TaMo in Cmmm, Nb substituting for Mo, 12.5% Nb | DFT-PBEsol | average DOS within approximately ±0.4 eV of the Fermi level: 0.775 states/eV per atom
RuPt3 in Pm-3m | DFT-PBEsol | average DOS within approximately ±0.4 eV of the Fermi level: 1.418 states/eV per atom | ħω_p (directional average): 7.650 eV | orientation-averaged ρλ product: 4.345 10⁻¹⁶ Ω m² | alloy formation energy referenced to the Fm-3m phases of platinum and ruthenium: 34.55 meV per atom
hexagonal LiTlGe in #186, Sn substitutional on Tl, x_Sn = 25% | PW91 | average DOS within approximately ±0.4 eV of the Fermi level: 0.315 states/eV per atom
TiZnTe4 in P2/m, neutral Ti vacancy, 24-atom cell | DFT-PBE | average DOS within approximately ±0.4 eV of the Fermi level: 0.486 states/eV per atom
Ti7PtSi8 in Pm, As substituting for Si (site 1 of 8), 1 in 16 | DFT-r2SCAN | average DOS within approximately ±0.4 eV of the Fermi level: 0.535 states/eV per atom
orthorhombic VWCo2Si2 in #26 | DFT-PBEsol | average DOS within approximately ±0.4 eV of the Fermi level: 0.682 states/eV per atom
monoclinic W2AlGaB2 in #5, Ge substitutional on Al, on 1 of 5 sublattice sites | DFT-r2SCAN | average DOS within approximately ±0.4 eV of the Fermi level: 0.204 states/eV per atom
NbS2 in P63/mmc | vdW-DF (remark: doubtful) | average DOS within approximately ±0.4 eV of the Fermi level: 0.694 states/eV per atom
NaAgSn in P63/mmc, Al substituting for Sn, 1 in 12 | DFT-PBE | average DOS within approximately ±0.4 eV of the Fermi level: 0.378 states/eV per atom
AuSb2 in Pa-3, Bi substituting for Sb, 6.25% Bi | DFT-r2SCAN | average DOS within approximately ±0.4 eV of the Fermi level: 0.406 states/eV per atom
shandite Ni3Sn2S2, As substitutional on Sn (8-fold site), x_As = 25% | DFT-PBEsol | average DOS within approximately ±0.4 eV of the Fermi level: 0.466 states/eV per atom
trigonal HfZrBr3Cl3 in #157, Se substitutional on Cl, x_Se = 16.7% | rev-vdW-DF2 | average DOS within approximately ±0.4 eV of the Fermi level: 0.131 states/eV per atom
tetragonal FeCo7 in #123 | DFT-PBE | average DOS within approximately ±0.4 eV of the Fermi level: 1.106 states/eV per atom | spin polarization near EF: -53.06 % | largest local magnetic moment (spin contribution): 2.571 μ_B
orthorhombic HfWTi2O8 in #35, Sc substitutional on Ti (site 2 of 2), on 1 of 4 sublattice sites | DFT-PBE | average DOS within approximately ±0.4 eV of the Fermi level: 0.330 states/eV per atom | spin polarization near EF: 45.65 % | total spin magnetic moment of the cell: 2.879 μ_B | largest local magnetic moment (spin contribution): 0.453 μ_B
HfZrTiSe6 in P3m1, Nb substituting for Hf, 1 in 4 | PBE+D3(BJ) | average DOS within approximately ±0.4 eV of the Fermi level: 0.278 states/eV per atom
tetragonal Ru8CuAl7 in #139 | optB86b-vdW | average DOS within approximately ±0.4 eV of the Fermi level: 0.823 states/eV per atom